Computed values

1. reaction RhCp(CO)* → Rh(Cp)* + CO* on Rh(211): optB88-vdW//rev-vdW-DF2 (remark: this method puts whole depositions too far uphill) surface reaction energy ΔE, each adsorbate in its own cell -0.15 eV
2. tetragonal MoSi2 [I4/mmm], freestanding 1.78 nm thick membrane with (101) surface orientation, made, 18-atomic-layer slab, both surfaces Si-terminated, unrelaxed spacing of 0.99 Å to the subsurface Mo layer, T = 300 K, transport along [1-1-1]: RPBE on rescaled r2SCAN geometries (remark: not checked against measurements) conductance per unit width in the ballistic limit (Fermi energy shifted by -0.2 eV) 7.86 G₀/nm, conductance per unit width in the ballistic limit (Fermi energy shifted by -0.1 eV) 7.17 G₀/nm, conductance per unit width in the ballistic limit (Fermi energy shifted by +0.1 eV) 6.52 G₀/nm, conductance per unit width in the ballistic limit (Fermi energy shifted by +0.2 eV) 5.38 G₀/nm
3. monoclinic (P21/c) Hf0.5Zr0.5O2 with La on 6.25% of the cation sites and compensating vacancies on 1.56% of the O sites, clamped to the polar phase's (111) plane at +1% biaxial strain, in its own lowest orientation, one quasi-random Hf15Zr15La2O63 cell: DFT-r2SCAN (remark: not checked against measurements) mean static relative permittivity at constant strain 20.8, out-of-plane static permittivity at fixed strain, long axis about 55° and twofold axis about 55° from the film normal, with the normal inside the obtuse monoclinic angle 22.0, tr(ε∞)/3 4.84, lowest principal static dielectric constant at constant strain 18.1, middle principal static relative permittivity at fixed strain 21.6, maximum principal static dielectric constant, strain-clamped 22.7
4. supported Mo_4 cluster on Ru(0001) with a quarter-monolayer (2×2) adlayer of hcp-site O, lowest-lying isomer found, unreacted with the support: r2SCAN+rVV10 (remark: this method missed its lab check; a larger cell may hold a lower, longer shape; rests on an intact structure that is metastable against reacting with the surface; the slab's magnetism may be an artefact) energy per atom to break the cluster up completely into isolated adatoms on the surface 0.78 eV, reaction energy for cluster(N) → cluster(N−1) + isolated adatom, all adsorbed 1.06 eV, excess energy per atom relative to the bulk metal 1.51 eV, binding energy per atom relative to free atoms (positive = bound) 4.48 eV, E_2 + E_2 − EN (adsorbed clusters, N the total number of atoms) 1.30 eV
5. ZnSe [F-43m], Te on Se's site at the intrinsic stacking fault on (111), charge 0: DFT-r2SCAN Bader charge on Te at the site closest to the fault plane -0.62 e, nearest-neighbour distance of Te at the site closest to the fault plane 2.594 Å, QTAIM charge of Te at a site remote from the fault -0.61 e, distance between Te and its closest neighboring atom, far from the fault 2.591 Å, defect relaxation volume away from the fault, in the bulk-like region 10.9 Å3
6. Ca-Si co-doped wurtzite AlN with 16.7% Ca and 16.7% Si on the cation sites, film orientation (0001), -2% biaxial strain, Al32Ca8Si8N48 simulation cell, one quasi-random structure: DFT-PBEsol (remark: the same calculation in r2SCAN+rVV10 missed its lab check) optical dielectric constant normal to the c-axis 4.87, ion-clamped dielectric constant parallel to c 5.06
7. cubic Nb [Im-3m], niobium vacancy (v(Nb)) diffusion, matrix self-diffusion: DFT-r2SCAN intrinsic diffusion activation energy (equilibrium vacancies) 3.34 eV
8. Si-I, cobalt on a lattice site (Co(Si)), ground-state configuration in each charge state: DFT-HSE06 algebraically smallest eigenvalue of Pij, the elastic dipole tensor, in the -1 charge state with EF at the valence-band edge (positive if the crystal expands) -6.2 eV, second-largest principal value of the elastic dipole tensor Pij at q = -1 with the Fermi level at the valence band edge (positive sign for expansion) 1.3 eV, most positive principal value of the elastic dipole tensor for charge state -1, Fermi level pinned at the VBM (positive for an expansive defect) 1.3 eV